Computed values

- monoclinic Ag₂CO₃ (001) surface, 5.0 Å film: HSE06@PBE theoretical band gap 2.9 eV [experiment: bulk Ag2CO3 (monoclinic, P21/m): band gap 2.5 eV]
- face-centered cubic Cu (111) surface, 6.3 Å film: LDA work function 5.1 eV [experiment: work function 4.85 eV ((111) face)]
- CdSbSe3 (C2/m), sheet, 2 layers: PBE+D3(BJ) (remark: doubtful: the cells may differ in a second way, such as a distortion that only some of them made, so their differences needn't come from the stated change) mean distance to the nearest neighbour 2.582 Å, height between the outermost atoms 10.52 Å, mean spacing of the layers 6.643 Å
- Hg3STe2 (P3m1), (11-20) surface, 6.7 Å film: PBEsol surface energy 0.2 J/m2